First-principles data

With r2SCAN+rVV10 on rescaled PBEsol geometries, we obtain for the [1-10]-oriented step edge on the (110) face of molybdenum disilicide (C11b structure, unreconstructed, one layer high, from the vicinal (3 3 -2) surface with terraces 11.7 Å wide, lowest-energy edge termination in PBEsol at midway chemical potentials, whose least coordinated atom is Si with 5 neighbours, with 1 more Si atom per period than the crystal and its terraces would have) (remark: this method missed its lab check) a step formation energy per period at chemical potentials midway between the elemental limits of 272 meV, a step energy per unit length at chemical potentials midway between the pure-element limits of 60.2 meV/Å, a formation energy per step period at the chemical potential of elemental molybdenum of 639 meV and a formation energy per step period at the chemical potential of elemental silicon of -95 meV.
With PBEsol, we obtain for the [0001]-oriented step edge on the (10-10) face of hexagonal cobalt (space group P6$_{3}$/mmc, No. 194) (unreconstructed, terrace ending in a close pair of planes, one layer high, from the vicinal (6-1-50) surface with terraces 13.5 Å wide, second lowest-energy edge termination in PBEsol, whose least coordinated atom is Co with 5 neighbours) (remark: the same calculation in r2SCAN+rVV10 missed its lab check) a step formation energy E$_{step}$ per unit cell along the step of 1104 meV and a ledge energy per unit length of 278.8 meV/Å.
Calculations on the open [11-2] step on the (111) surface of cubic nickel (space group Fm-3m, No. 225) (unreconstructed, one layer high, from the vicinal (465) surface with terraces 12.2 Å wide) with LDA on rescaled PBEsol geometries (remark: the same calculation in r2SCAN+rVV10 missed its lab check) yield a step formation energy E$_{step}$ per unit cell along the step of 905 meV and a ledge energy per unit length of 215.7 meV/Å.
Calculations on the open [1-100] step on the (0001) surface of hexagonal titanium (space group P6$_{3}$/mmc, No. 194) (unreconstructed, one layer high, from the vicinal (11-29) surface with terraces 6.5 Å wide, mean of two alternating steps) with RPBE on rescaled PBEsol geometries (remark: the same calculation in r2SCAN+rVV10 missed its lab check) yield a step formation energy E$_{step}$ per unit cell along the step of 441 meV and a ledge energy per unit length of 85.8 meV/Å.
Calculations on the close-packed B-type step (triangular microfacet) on the (111) surface of cubic platinum (space group Fm-3m, No. 225) (unreconstructed, one layer high, from the vicinal (553) surface with terraces 10.4 Å wide) with PBEsol (remark: the same calculation in r2SCAN+rVV10 missed its lab check) yield a step formation energy E$_{step}$ per unit cell along the step of 328 meV and a ledge energy per unit length of 118.4 meV/Å.
With RPBE on rescaled PBEsol geometries, we obtain for the [010]-oriented step edge on the (100) face of cubic tungsten (space group Im-3m, No. 229) (unreconstructed, one layer high, from the vicinal (901) surface with terraces 14.2 Å wide) (remark: the same calculation in r2SCAN+rVV10 missed its lab check; not converged with the slab's thickness or the k-mesh; the unreconstructed terrace may be unstable against steps) a step formation energy E$_{step}$ per unit cell along the step of -103 meV and a ledge energy per unit length of -32.2 meV/Å.